DFT results

| formula | space group | case | method | static dielectric constant | lab value |
|---|---|---|---|---|---|
| alpha-quartz SiO2 | P3221 | -1.5% biaxial strain in the (0001) plane, other dimensions held | GGA-PBE | 4.6 | unstrained SiO2 (hexagonal, P3121): static permittivity 4.5 (at 1 MHz) |